{"compound": "Mg4SSe3", "space_group": "Pmn21", "method": "r2SCAN+rVV10", "calculated largest gap near EF [eV]": 3.430, "calculated energy gap between occupied and unoccupied states [eV]": 3.430}
{"compound": "Sn4Au4SrBa3", "space_group": "C2/m", "method": "PET-MAD-S 1.6 (machine-learned potential)", "atomic volume [Å³/atom]": 31.0}
{"compound": "Li5NBr2(0 1 0) surface", "space_group": "Immm", "system": "9.0 Å film", "method": "HISS", "calculated minimum direct band gap [eV]": 2.420}
{"compound": "Al4NiCo2Rh", "space_group": "R-3m", "method": "r²SCAN", "mean density of states in a window of roughly ±0.2 eV centred on EF [states/eV per atom]": 0.251, "electron spin polarization in an energy window around EF [%]": 30.11, "largest local magnetic moment (spin contribution) [μB]": 0.905}
{"compound": "LiNbO3-type PbZnO3", "method": "HSE", "calculated largest gap near EF [eV]": 1.118, "calculated energy gap between occupied and unoccupied states [eV]": 1.118}
{"compound": "AlIn2As3", "space_group": "Cmc21", "method": "HSE", "a-axis length [Å]": 4.204, "cell parameter along the b axis [Å]": 21.86, "c-axis lattice parameter [Å]": 6.908, "calculated density [g/cm3]": 5.037, "avg. NN distance rNN [Å]": 2.520, "smallest interatomic separation [Å]": 2.451}
{"compound": "YSc2InN4", "space_group": "Cmmm", "method": "HSE", "calculated largest gap near EF [eV]": 1.820, "calculated energy gap between occupied and unoccupied states [eV]": 1.820}
{"compound": "Eu2OI2", "space_group": "Ibam", "method": "r²SCAN", "calculated energy gap between occupied and unoccupied states [eV]": 0.000}